According to r²SCAN, Pt4Zn5Ga2 (space group P2/m, no. 10) has an interband contribution to ε_2 at 3 eV of 8.3 and an interband contribution to ε_2 at 5 eV of 9.0. At the r²SCAN level, Sc3Ni8Zn (space group R3m, no. 160) shows an interband contribution to ε_2 at 3 eV of 12 and an interband contribution to ε_2 at 5 eV of 8.6. According to r²SCAN, Zr5InSb3 (space group P63/mcm, no. 193) has an interband contribution to ε_2 at 3 eV of 13 and an interband contribution to ε_2 at 5 eV of 13. According to r²SCAN, Co2Ni5Cu (space group Immm, no. 71) has an interband contribution to ε_2 at 3 eV of 13 and an interband contribution to ε_2 at 5 eV of 4.1. According to r²SCAN, Sr3Ni6As4P2 (space group Immm) has an interband contribution to ε_2 at 3 eV of 6.1 and an interband contribution to ε_2 at 5 eV of 6.8. At the r²SCAN level, Th2AuSi3 (space group P-6m2, no. 187) shows an interband contribution to ε_2 at 0.5 eV of 53, an interband contribution to ε_2 at 0.75 eV of 38, an interband contribution to ε_2 at 1 eV of 30, an interband contribution to ε_2 at 1.25 eV of 32, an interband contribution to ε_2 at 1.5 eV of 27 and an interband contribution to ε_2 at 2 eV of 23. According to r²SCAN, VPt2Zn (space group P4/mmm, no. 123) has an interband contribution to ε_2 at 0.5 eV of 53, an interband contribution to ε_2 at 0.75 eV of 41, an interband contribution to ε_2 at 1 eV of 49, an interband contribution to ε_2 at 1.25 eV of 40, an interband contribution to ε_2 at 1.5 eV of 33 and an interband contribution to ε_2 at 2 eV of 25. According to r²SCAN, Sr5Au3 (space group I4/mcm, no. 140) has an interband contribution to ε_2 at 0.5 eV of 58, an interband contribution to ε_2 at 0.75 eV of 39, an interband contribution to ε_2 at 1 eV of 41, an interband contribution to ε_2 at 1.25 eV of 27, an interband contribution to ε_2 at 1.5 eV of 19 and an interband contribution to ε_2 at 2 eV of 9.4.